Simulation summary

Within PBEsol on HSE06 geometries, Zn on Si's site next to interstitial Fe in diamond cubic Si (Fd-3m) (charge 0, spin 2, about Cs symmetry, nucleus: Si with 4 Si at 2.34 to 2.36 Å, 4.81 Å from the atom with the most spin, mean of 2 alike) is found to have a net spin within the atom's Voronoi cell of 0.041 electrons.